DFT results

the reaction Ru(EtCp)(dmpd)* → Ru(CH3C(CH)CHC(CH2)CH3)(EtCp)* + H* on Ru(0001) precovered with 5.0 O per nm², 1.59 nm² cell, dmpd: 2,4-dimethylpentadienyl by RPBE//rev-vdW-DF2 (remark: any barrier to entering the layer is left out) -> energy of the transition state relative to the gas-phase reactant 1.79 eV
surface step [AlH₂(Me-amd)]_ads → [AlH₂]_ads + [Me-amd]_ads on the Rh(111) facet, Me-amd: N,N'-dimethylacetamidinate by rev-vdW-DF2 (remark: this method missed its lab check) -> energy of the transition state relative to the gas-phase reactant -2.99 eV
the reaction Mo(CH2CHCH2)Cp(CO)2* → Mo(CH2CHCH2)Cp(CO)* + CO* on Mo(110) precovered with 1.7 CH2CHCH2 per nm², 1.75 nm² cell by rev-vdW-DF2 (remark: this method missed its lab check on clean surfaces' barriers) -> energy of the transition state relative to the gas-phase reactant -4.64 eV, energy of the transition state less that on the clean surface, both relative to the gas 0.15 eV
the reaction WOI4* → WOI3* + I* on W(110) by RPBE//rev-vdW-DF2 (remark: a reactant or product has no intact minimum) -> energy of the transition state relative to the gas-phase reactant -4.74 eV
SiF₂* → SiF* + F* on Si-terminated C54-TiSi₂(111) (17.6 preadsorbed Si/nm²), cell cross-section 1.36 nm^2 by r2SCAN+rVV10//rev-vdW-DF2 (remark: the same calculation in rev-vdW-DF2 missed its lab check on clean surfaces' barriers; the layer has a lower arrangement that the search missed; the barrier may be far too high, as the path may not begin at the reactant's lowest pose; the surface itself rearranges; the layer rearranges into a lower form than its reference; the search may have missed a lower arrangement of the layer) -> energy of the transition state relative to the gas-phase reactant -1.30 eV, energy of the transition state less that on the clean surface, both relative to the gas -0.31 eV
dissociation of adsorbed Co(CH₂CHCH₂)(CO)₃ into adsorbed Co(CO)₃ and CH₂CHCH₂ on the Si-terminated CoSi₂(111) surface by RPBE//rev-vdW-DF2 (remark: DFT didn't follow the whole path) -> energy of the transition state relative to the gas-phase reactant 1.37 eV
the reaction C2H6* → C2H5* + H* on Si-terminated MnP-type RhSi(011) (axes b < a < c) by RPBE//rev-vdW-DF2 -> energy of the transition state relative to the gas-phase reactant 1.50 eV
reaction AlCpI2* → AlI2* + (Cp)* on Al-terminated θ-CuAl2(001) by RPBE//rev-vdW-DF2 -> energy of the transition state relative to the gas-phase reactant -0.27 eV